Within r2SCAN shifted to the HSE06 gap, Al₃TmC₃ (P6₃/mmc) is found to have a refractive index at 589 nm (across c) of 3.53 and a refractive index at 589 nm (along c) of 3.63.
PbMo₂O₁₁Se₂ (P1̄) was studied in r2SCAN+rVV10 shifted to the HSE06 gap, where its refractive index at 589 nm (perpendicular to the bc plane) equals 2.09, its refractive index at 589 nm (at 19° from c) equals 2.30 and its refractive index at 589 nm (at 12° from b) equals 2.32.
USr₂Tl₃Se₆ (C2/m) was studied in r2SCAN+rVV10 shifted to the HSE06 gap, where its refractive index at 589 nm (at 21° from a) equals 3.05, its refractive index at 589 nm (at 19° from b) equals 3.09 and its refractive index at 589 nm (at 28° from c) equals 3.29.
Sn₄TeS₃ (Pmn2₁) was studied in r2SCAN+rVV10 shifted to the HSE06 gap, where its refractive index at 589 nm (along a) equals 5.15, its refractive index at 589 nm (along b) equals 3.35 and its refractive index at 589 nm (along c) equals 4.07.
La5AgTi2O7S5 (Pnma) was studied in r2SCAN shifted to the HSE06 gap, where its refractive index at 589 nm (along a) equals 2.51, its refractive index at 589 nm (along b) equals 2.52 and its refractive index at 589 nm (along c) equals 2.57.
In₂Se₂S (C2/m) was studied in r2SCAN+rVV10 shifted to the HSE06 gap, where its refractive index at 589 nm (at 22° from a) equals 2.90, its refractive index at 589 nm (along b) equals 2.97 and its refractive index at 589 nm (at 24° from c) equals 3.05.
Within r2SCAN+rVV10 shifted to the HSE06 gap, C₇H₈BNO₂ (P2₁2₁2₁) is found to have a refractive index at 589 nm (along a) of 1.70, a refractive index at 589 nm (along b) of 1.79 and a refractive index at 589 nm (along c) of 1.67.
In₂MgBiO₆ (R3) was studied in r2SCAN shifted to the HSE06 gap, where its refractive index at 589 nm (across c) equals 2.32 and its refractive index at 589 nm (along c) equals 1.88.
Within r2SCAN shifted to the HSE06 gap with spin–orbit coupling, BiInS2 (P21/m) is found to have a refractive index at 589 nm (at 34° from a) of 3.74, a refractive index at 589 nm (at 49° from c) of 3.61 and a refractive index at 589 nm (along b) of 3.91.
Within r2SCAN+rVV10 shifted to the HSE06 gap, C₁₂H₁₀Cl₂HgN₂O₄ (P1̄) is found to have a refractive index at 589 nm (at 29° from a) of 1.64, a refractive index at 589 nm (at 47° from c) of 1.91 and a refractive index at 589 nm (at 44° from c) of 2.04.
Within r2SCAN+U shifted to the HSE06 gap, MoZr₂O₆ (P1̄) is found to have a refractive index at 589 nm (at 30° from b) of 2.36, a refractive index at 589 nm (at 23° from c) of 2.52 and a refractive index at 589 nm (at 13° from a) of 2.92.
C₁₆H₂₄N₂NiO₁₄S₂ (P1̄) was studied in r2SCAN+rVV10 shifted to the HSE06 gap, where its refractive index at 589 nm (at 23° from a) equals 1.56, its refractive index at 589 nm (at 53° from b) equals 1.88 and its refractive index at 589 nm (at 41° from b) equals 2.81.
Pb₃O₄ (Pbam) was studied in r2SCAN shifted to the HSE06 gap, where its refractive index at 589 nm (along a) equals 2.47, its refractive index at 589 nm (along b) equals 2.59 and its refractive index at 589 nm (along c) equals 2.57. Experiment gives Pb3O4 (P42/mbc) a refractive index of 2.44 (at 670.8 nm, along c). Experiment gives Pb3O4 (minium, P42/mbc) a refractive index of 2.42 (at 589 nm, in the basal plane).
Within r2SCAN shifted to the HSE06 gap, Li2MnNpS4 (P2/m) is found to have a refractive index at 589 nm (at 37° from c) of 2.70, a refractive index at 589 nm (along b) of 3.04 and a refractive index at 589 nm (at 18° from a) of 3.48.
Within r2SCAN+U shifted to the HSE06 gap, V₂CuRa₂F₁₂ (P1) is found to have a refractive index at 589 nm (at 46° from a) of 1.57, a refractive index at 589 nm (at 28° from b) of 1.60 and a refractive index at 589 nm (at 47° from a) of 1.62.
WTl₂Br₆ (I4/m) was studied in r2SCAN+U+rVV10 shifted to the HSE06 gap, where its refractive index at 589 nm (across c) equals 3.14 and its refractive index at 589 nm (along c) equals 2.36.
Ba4P2O (I4/mmm) was studied in r2SCAN+rVV10 shifted to the HSE06 gap, where its refractive index at 589 nm (across c) equals 3.04 and its refractive index at 589 nm (along c) equals 3.14.
Within r2SCAN shifted to the HSE06 gap, IrSrO₄ (C2/c) is found to have a refractive index at 589 nm (nearly perpendicular to the bc plane) of 2.72, a refractive index at 589 nm (along b) of 3.60 and a refractive index at 589 nm (at 5° from c) of 3.76.
Within r2SCAN+rVV10 shifted to the HSE06 gap, In2Te5(I) (Cc) is found to have a refractive index at 589 nm (along b) of 3.78, a refractive index at 589 nm (at 6° from c) of 5.13 and a refractive index at 589 nm (nearly perpendicular to the bc plane) of 5.86.
PtPdS₄ (C2/m) was studied in r2SCAN+rVV10 shifted to the HSE06 gap, where its refractive index at 589 nm (at 25° from a) equals 3.64, its refractive index at 589 nm (at 15° from c) equals 5.26 and its refractive index at 589 nm (along b) equals 5.67.
Within r2SCAN+rVV10 shifted to the HSE06 gap, RhBa₅Br₅ (C2/m) is found to have a refractive index at 589 nm (at 3° from b) of 2.00, a refractive index at 589 nm (at 38° from c) of 2.27 and a refractive index at 589 nm (at 20° from a) of 2.51.
Within r2SCAN+U shifted to the HSE06 gap, MnMgY₂O₆ (P2₁/c) is found to have a refractive index at 589 nm (at 18° from c) of 2.14, a refractive index at 589 nm (at 17° from a) of 2.18 and a refractive index at 589 nm (along b) of 2.18.
Within r2SCAN shifted to the HSE06 gap, SnTiCs₂O₄ (Pmmn) is found to have a refractive index at 589 nm (along a) of 2.03, a refractive index at 589 nm (along b) of 2.08 and a refractive index at 589 nm (along c) of 1.94.
Within r2SCAN+rVV10 shifted to the HSE06 gap, ScHo₂K₃Te₆ (C2/m) is found to have a refractive index at 589 nm (perpendicular to the ab plane) of 2.57, a refractive index at 589 nm (along b) of 2.91 and a refractive index at 589 nm (along a) of 2.91.